Computed values

| Compound | Symmetry | Case | Method | Remark | Result |
|---|---|---|---|---|---|
| CeMgPt | P-62m | (0001) surface, ending in Ce3Pt over Mg3Pt2 | r2SCAN meta-GGA | - | WF 2.89 eV |
| YbSiTe3 | R-3 | - | r2SCAN+rVV10 | - | volume 32.1 Å^3/atom |
| chalcopyrite Ga2AsP | - | Cr_{Ga} center, growth conditions most conducive to defect formation | r2SCAN with HSE06 band edges | - | formation energy E_f of the defect with charge +1 for a Fermi level at the top of the valence band 1.03 eV; formation energy E_f of the defect with charge 0 for a Fermi level at the top of the valence band 1.44 eV; formation energy E_f of the defect with charge -1 for a Fermi level at the top of the valence band 2.45 eV; formation energy E_f of the defect with charge -2 for a Fermi level at the top of the valence band 4.19 eV |
| Ca2NF | Fd-3m | (210) surface, ending in Ca over Ca2N2F2 | r2SCAN meta-GGA | - | Ca surface-atom displacement along the outward normal, referenced to the slab center -0.13 Å |
| Cd0.125Zn0.875GeP2 | I-42d | random alloy | r2SCAN meta-GGA | - | volume 20.2 Å^3/atom |
| hexagonal BN | P63/mmc | diffusion of interstitial gallium, q=+1 | HSE06 hybrid DFT | - | migration energy for two-dimensional diffusion in the (0 0 1) plane 0.25 eV |
| Fe(BF4)F (100) | C2/c | terminated by F over F and FeBF | r2SCAN+U | - | F surface-atom displacement along the outward normal, referenced to the slab center 0.06 Å |
| Sr3(BO3)P | P63/mmc | C_{P} center | HSE06 hybrid DFT | - | (+2/+1) thermodynamic transition level above the valence band edge 0.21 eV; (+2/+1) thermodynamic transition level below the conduction band edge 2.69 eV; (+1/0) thermodynamic transition level above the valence band edge 1.06 eV; (+1/0) thermodynamic transition level below the conduction band edge 1.85 eV; (0/−1) thermodynamic transition level above the valence band edge 1.83 eV; (0/−1) thermodynamic transition level below the conduction band edge 1.08 eV |
| YCu2O4 (11-1) | C2/c | terminated by O over O and 3 Cu, from the bulk band edges | r2SCAN meta-GGA | - | valence band maximum below the vacuum level 6.82 eV |
| AuCu3-type ScPd3 (111) | - | terminated by ScPd3 over ScPd3 | r2SCAN meta-GGA | - | WF 4.40 eV |
| LaRh2ZnSi (001) | P4/nmm | terminated by 2 Zn over Rh | r2SCAN meta-GGA | - | WF 3.52 eV |
| Ti3GeO8 | C222 | Ge_{i} center | r2SCAN with HSE06 band edges | further charges may be stable | number of unpaired electrons in the +4 charge state 0.00; number of unpaired electrons in the +3 charge state 1; number of unpaired electrons in the +2 charge state 0.00 |
| PuRuB2 | Pnma | (100) surface, ending in Ru over 2 B | r2SCAN meta-GGA | - | surface energy γ 2.26 J m⁻² |
| MgAlF5 | Immm | (101) surface, ending in half a plane of AlF2 over F | r2SCAN meta-GGA | - | unoccupied surface-state depth (Ec − Ess) 0.40 eV; isotropic surface stress f (tensile positive) 0.7 N/m |
| ZrNbSe4 | C2/m | - | r2SCAN+rVV10 | - | ΔEf -1.23 eV per atom |
| Ba3Si2As4 | C2/c | Te on As's site, site 8f at 0.24 0.43 0.25, in the growth that favours it most | r2SCAN+rVV10 with HSE06 band edges | - | formation energy E_f of the defect with charge +1 for a Fermi level at the top of the valence band 0.20 eV; formation energy E_f of the defect with charge 0 for a Fermi level at the top of the valence band 1.50 eV |